Simulation summary

crystal	case	functional	remark	result
clean TiN(100)	Br atom (bonded to Si, and to Ti of the surface; one of 4 alike) of intact adsorbed SiBr4, coverage 0.86 per nm²	r²SCAN ΔSCF on r²SCAN+rVV10 geometries	its lab check passed, but had no case like this; partly dissociated, with a bond stretched by over 18%; at best metastable, as a reacted form is lower	Br 3d5/2 BE (vs. EF, one-point calibration to experiment) 68.68 eV
bare W(110)	Br atom (in Br2Ti; bonded to Ti, and to W of the surface; one of 2 alike) of reacted TiBr4 (split into Br2Ti (on W) and 2 × Br (on W)), coverage 0.88 per nm²	RPBE ΔSCF on r²SCAN+rVV10 geometries	its lab check passed, but had no case like this; other products may be lower	Br 3d5/2 BE (vs. EF, one-point calibration to experiment) 69.39 eV
hydroxylated m-ZrO₂(-111) slab with 4.5 bridge-bonded OH per nm² of surface	Br atom (in Br3Zr; bonded to Zr) of the adsorbed product of the step O-H* + ZrBr4 → O-ZrBr3* + HBr, coverage 0.75 per nm²	PBEsol ΔSCF on r²SCAN+rVV10 geometries	its lab check passed, but had no case like this; the product may have lower forms	Br 3d5/2 binding energy (referenced to the vacuum level of the adsorbate-free surface, calibrated to one measured line) 73.42 eV